DFT results

According to r2SCAN meta-GGA, the 193Ir Mössbauer spectrum of Nd3IrO7 (P21/c) has a mean IS (vs. metallic Ir) of -0.14 mm/s. At the r2SCAN meta-GGA level, tetragonal As$_{2}$BaNiRh (I-4m2, no. 119) shows an avg. Bader charge (Ba) of 1.32 e, an avg. Bader charge (Ni) of 0.10 e, an avg. Bader charge (Rh) of -0.33 e and an avg. Bader charge (As) of -0.54 e. According to r2SCAN meta-GGA, orthorhombic CoGa$_{2}$Ti$_{8}$ (Immm, no. 71) has a free-carrier plasma frequency of 1.73 eV, a Fermi velocity v$_{F}$ (rms) of 1.85 ×10⁵ m/s, a product of resistivity and mean free path of 32.6 ×10⁻¹⁶ Ω m², a minimum plasma energy ħω_p of 0.84 eV, a largest principal plasma frequency of 2.12 eV and a best-axis ρλ of 22.4 ×10⁻¹⁶ Ω m². According to r2SCAN meta-GGA, tetragonal IrMn$_{2}$Ti$_{3}$ (P4/mmm, no. 123) has a CIE L* of 79, a CIELAB a* (+ red, − green) of 2, a CIE 1976 b* coordinate of 1 and a C*$_{ab}$ of 2. At the r2SCAN meta-GGA level, monoclinic Co$_{2}$In$_{5}$Ti$_{2}$Zr$_{2}$ (P2/m, no. 10) shows an incompressibility of 100 GPa. At the r²SCAN+rVV10 level, rhombohedral NbS$_{8}$Ti$_{3}$ (R-3m, no. 166) shows a free-carrier plasma frequency of 2.62 eV, a Fermi velocity v$_{F}$ (rms) of 3.65 ×10⁵ m/s, a product of resistivity and mean free path of 27.7 ×10⁻¹⁶ Ω m², a minimum plasma energy ħω_p of 1.33 eV, a largest principal plasma frequency of 3.07 eV and a best-axis ρλ of 20.7 ×10⁻¹⁶ Ω m². According to r2SCAN meta-GGA, rhombohedral BBe$_{2}$FO$_{3}$ (R-3c, no. 167) has an in-plane (ab) hole effective mass of 1.8 mₑ and a hole effective mass along c of 5.0 mₑ. According to r2SCAN meta-GGA, Co5In (Cmmm) has a CIE L* of 82, a CIELAB a* (+ red, − green) of 2, a CIE 1976 b* coordinate of 10 and a C*$_{ab}$ of 11. At the r2SCAN meta-GGA level, tetragonal GaIrSc$_{2}$ (P4/mmm, no. 123) shows a CIE L* of 78, a CIELAB a* (+ red, − green) of 0.00, a CIE 1976 b* coordinate of 6 and a C*$_{ab}$ of 6. According to r2SCAN meta-GGA, tetragonal Ru$_{4}$Si$_{3}$V (P4/mmm, no. 123) has a volume dependence of the magnetic moment, ∂ln m/∂ln V of 0.80 and a bulk modulus of 277 GPa. According to r²SCAN+rVV10, tetragonal Ag$_{3}$Ba$_{2}$PdSb$_{4}$ (P-4m2, no. 115) has an Ag–Sb nearest-neighbor distance of 2.73 angstrom, a Pd–Sb nearest-neighbor distance of 2.77 angstrom and a Ba–Pd nearest-neighbor distance of 3.62 angstrom. According to r²SCAN+rVV10, rhombohedral Br$_{8}$CdNa$_{3}$Rb$_{3}$ (R-3m, no. 166) has an electron density-of-states effective mass of 0.46 mₑ, a N$_{c}$ at 300 K of 7.9e+18 per cm³, an energy offset of the second conduction band from the first of 1.55 eV, a hole mass of 4.4 mₑ, a DOS effective mass m*$_{DOS}$ (holes) of 9.1 mₑ and a hole effective density of states (Nv) at 300 K of 6.9e+20 per cm³.